MgS (P63mc), neutral Mg vacancy (site 1 of 4), 48-atom cell, Mg-rich
functional: DFT-PBE
remark: doubtful: it includes the strain energy of another functional's geometry
energy of formation: 5.95 eV

lithium lanthanum tantalum oxide (LiLa2TaO6) (No. 14)
functional: SevenNet-l3i5 (machine-learned potential)
volume: 13.3 Å^3/atom

SnSSe (No. 8), two-dimensional structure, 1 layer
functional: PBE+D3
remark: doubtful
VBM depth below vacuum: 6.14 eV

As2S3 (No. 14), two-dimensional structure, 2 layers
functional: r2SCAN+rVV10
CBM depth below vacuum: 3.98 eV

(11-20)-oriented WC-type NbN surface, 5.9 Å film
functional: DFT-PBE
electron work function: 4.00 eV
experimental value: NbN (phase not stated): work function 3.92 eV

GeSi9 (I-4)
functional: DFT-r2SCAN
cell length a: 8.633 Å
lattice parameter c: 5.460 Å

yttrium scandium nitride (YScN2) (No. 123), (110) surface, 11.7 Å film
functional: DFT-PBE
remark: doubtful: it includes the strain energy of another functional's geometry
γ_surf: 0.87 J m⁻²

indium selenide (InSe) (No. 58)
functional: PBE+D3(BJ)
theoretical Eg (direct): 1.130 eV
experimental value: InSe (layered): smallest direct gap 1.42 eV (optical)

C4Si (R-3m), (10-11) surface, 9.5 Å film
functional: DFT-PBE
remark: doubtful: it includes the strain energy of another functional's geometry
γ_surf: 2.09 J m⁻²

Y-Pd-Al compound YPdAl (No. 157)
functional: DFT-r2SCAN
near-Fermi-level density of states (DOS, window half-width ≈ 0.4 eV): 0.633 states/eV per atom

WMoSi4 (Cmmm), (100) surface, 6.7 Å film
functional: DFT-PBE
remark: doubtful: it includes the strain energy of another functional's geometry
γ_surf: 2.23 J m⁻²

niobium molybdenum selenide (NbMoSe4) (No. 8)
functional: PBE+D3(BJ)
remark: doubtful
near-Fermi-level density of states (DOS, window half-width ≈ 0.4 eV): 0.479 states/eV per atom